[RPBE//r2SCAN+rVV10] restructured C54 TiSi2(001) with 5.1 F nm⁻² adsorbed on the initially bare surface, reaction F(g) → F(surface), 1.57 nm^2 surface supercell (remark: not checked against measurements; a rebuilt layer, which a real surface needn't reach): mean energy of reaction for building up this coverage from zero = -5.16 eV
[HSE] zinc-blende GaAs in No. 216, Mg–Te defect pair (Mg_Ga–Te_As), lowest-energy configuration for each charge state: ΔEf (q = 0) at a hydrostatic volume change ΔV/V0 = -1.5% = 127 meV, ΔEf (q = 0) at a hydrostatic volume change ΔV/V0 = +1.5% = -124 meV, ΔEf at -2% biaxial strain in the (001) plane, lowest-energy defect orientation, q = 0 = 186 meV, ΔEf at +2% biaxial strain in the (001) plane, lowest-energy defect orientation, q = 0 = -198 meV, change in defect formation energy at -1% strain under uniaxial stress along [110] for charge state 0, most favorable orientation = 39 meV, change in defect formation energy at +1% strain under uniaxial stress along [110] for charge state 0, most favorable orientation = -55 meV
[HSE06 on r2SCAN geometries] SiC in F-43m, O on C's site at the Si core of the Lomer edge dislocation, Burgers vector 1/2⟨110⟩, line along ⟨110⟩, glide plane (001), core structure: 5/7 ring, one defect per 12.3 Å of line (remark: the same calculation in r2SCAN missed its lab check in Si; the crystal between the cell's cores is strongly sheared): dislocation binding energy of the defect with charge +2, positive if attractive = 1.52 eV, dislocation binding energy of the defect with charge +1, positive if attractive = 1.79 eV, dislocation binding energy of the defect with charge 0, positive if attractive = 2.08 eV
[HISS] O vacancy near the interface of amorphous Al2O3 on the (001) surface of bixbyite In2O3, 1.1 Å into the amorphous Al2O3 from interface 2, at a site bonded to 3 Al + 1 In, Fermi level at the VBM of bixbyite In2O3, against O2 molecules (remark: one site in one model; a nearby site is lower; a lower state of another sort isn't counted; not converged with the cell's size; a lower structure may be missing; not checked against measurements): ΔHf (q = +2) = -3.30 eV
[r²SCAN] amorphous In-Ga-Zn oxide (In:Ga:Zn = 5:1:3), O atom (bonded to 2 In and 2 Zn; 3.71 Å from the defect) at interstitial H (charge -1; as a hydroxyl; nearest metals In at 2.3 Å, Zn at 2.5 Å, In at 2.5 Å, In at 2.7 Å and Zn at 3.0 Å) (remark: not checked against measurements; a learned potential made the glass; metals trap two of the electrons, and in HSE06 such forms are almost never as stable as charge +1; includes a lasting rearrangement of the glass; without the cell's charged background, about 0.2 eV higher per unit of positive charge; with the core hole its sign may differ): O 1s binding energy shift without final-state effects, relative to the O average in the defect-free film = -0.15 eV, initial-state oxygen 1s core-electron binding energy minus that of the same atom without the defect = 0.30 eV
[r2SCAN + T-matrix] MgO in No. 225, F in an interstitial position (F_i), q = -1 (remark: not checked against measurements; the defect's scattering is probably a little low; a charged defect's resonance can depend on the cell's size): lowest resonance frequency of phonon scattering from scattering phase shifts, sharp and broad resonances alike = 2.5 THz
[r2SCAN+rVV10//rev-vdW-DF2] Al/Ru-terminated RuAl(110) with adsorbed CHCCHC (remark: the same calculation in rev-vdW-DF2 missed its lab check; the slab's lower magnetic state isn't used): formation energy referenced to gas-phase CH4 and H2 = 4.98 eV
[r2SCAN molecular dynamics] initially bare amorphous HfO2, then with 7.5 HCl per nm² added, recoil ejection of H2O from the surface, 0.671 eV recoil of H2O as a whole along the outward surface normal, no covalent bonds to the surface, O 0.14 Å below the highest atom, 1.19 nm² cell, 0 K, single trajectory (remark: may be off, as the trajectory didn't conserve energy well; a learned potential made the glass): kinetic energy of the H2O centre-of-mass motion normal to the surface after 20.8 fs = 0.52 eV, kinetic energy of the H2O centre-of-mass motion normal to the surface after 43.3 fs = 0.35 eV, kinetic energy of the H2O centre-of-mass motion normal to the surface after 71.8 fs = 0.24 eV, kinetic energy of the H2O centre-of-mass motion normal to the surface after 104.8 fs = 0.18 eV
[r2SCAN+rVV10//rev-vdW-DF2] reaction Rh(Me-amd)(CO)2* → Rh(CH3NC(CH3)NCH2)(CO)2* + H* on Rh(111) precovered with 10.2 H per nm², 1.57 nm² cell, Me-amd: N,N'-dimethylacetamidinate (remark: the same calculation in rev-vdW-DF2 missed its lab check on clean surfaces' barriers; the slab's lower magnetic state isn't used): energy of the activated complex relative to the reactant in the gas phase = -3.05 eV, ETS(covered) − ETS(clean), both relative to the gas phase = 0.35 eV
[r²SCAN] Cu2O in Pn-3m, Na on Cu's site next to Zn on Cu's site, charge -1 (remark: such values missed their lab check, which had only other elements): average change in copper 2p binding energy from its perfect-crystal value for 2 atoms 2.9 Å from the defect center (initial-state approximation) = -0.56 eV, initial-state Cu 2p BE shift vs. pristine bulk (one atom at 3.0 Å from the defect center, lower-valued of 2 distinct environments there) = -0.43 eV, Cu 2p BE(defective) − BE(pristine), initial state only, single atom, higher-valued of 2 kinds of site at 3.0 Å from the defect centre = -0.37 eV, initial-state shift in Cu 2p core-electron binding energy (ΔCEBE) from its perfect-crystal value, for a single atom 3.1 Å from the defect center = -0.51 eV, initial-state Cu 2p BE shift vs. pristine bulk (one atom at 3.2 Å from the defect center, lower-valued of 2 distinct environments there) = -0.59 eV, Cu 2p BE(defective) − BE(pristine), initial state only, single atom, higher-valued of 2 kinds of site at 3.2 Å from the defect centre = -0.51 eV
[LC-ωPBE-D3(BJ)/SMD//B3LYP-D4] Si–O bond cleavage in Si(OSiH3)(OH)2-OSiH3 (a cluster model of SiO2) by H3PO4 in aqueous solution, no further explicit waters, etchant at 1 mol/L, an alternative to the lowest path found, associative path (remark: this method missed its lab check): maximum Gibbs energy rise from the reactants or any minimum to a later transition state at 25 °C = 76.9 kJ mol⁻¹
[GGA-PBEsol] Mo in No. 229, periodically ordered alloy containing 1 Sn_Mo per 16 Mo lattice sites, charge-neutral Mo15Sn cell with Pm-3m symmetry, uniaxial tensile loading along [100], all other stress components relaxed to zero: true stress σ at a tensile strain of 15% = 22.3 GPa
[HSE] diamond (C), Ge–O defect pair (Ge_C–O_C), charge -1, spin 1/2, about C1 symmetry, nucleus: C with 1 O at 1.31 Å and 3 C at 1.50 to 1.53 Å, 3.03 Å from the atom with the most spin: ¹³C isotropic hyperfine parameter a_iso = 26.6 MHz, ¹³C anisotropic hyperfine parameter b (A∥ = a + 2b) = 4.62 MHz, Voronoi spin population of the atom = 0.030 electrons, s-orbital spin population in the atom's PAW sphere = 0.004 electrons, PAW-sphere p spin population of the atom = 0.019 electrons
[r²SCAN] GaN in No. 186, Ga-site Be at an a+c mixed threading dislocation (TMD), 1/3⟨11-23⟩(1-100) slip system, dislocation line along [0001], lowest-energy core configuration found, 1 defect per 10.4 Å of dislocation length (remark: this method missed its lab check in Si; may not be converged with the cell's size; the clean core glided as it trapped holes): binding energy to the dislocation (positive = attractive) at a Fermi level 0.5 eV above the VBM = 1.87 eV, binding energy to the dislocation (positive = attractive) at a Fermi level 1.99 eV above the VBM = 1.58 eV
[rev-vdW-DF2] the reaction CH3OH* → CH3* + OH* on Ru(0001) precovered with 1.9 chd per nm², 1.59 nm² cell, chd: 1,3-cyclohexadiene (remark: this method missed its lab check on clean surfaces' barriers; a structure isn't fully relaxed; the clean surface's cell may differ in width): ETS(covered) − ETS(clean), both relative to the gas phase = -0.05 eV
[r2SCAN+rVV10] ordered AlSb0.75As0.25 in No. 215, W-for-Al substitution (W_Al), alloy with ordered site occupancies: Bader charge of the W atom in charge state +1 = 0.70 e, Bader charge of the W atom in charge state 0 = 0.62 e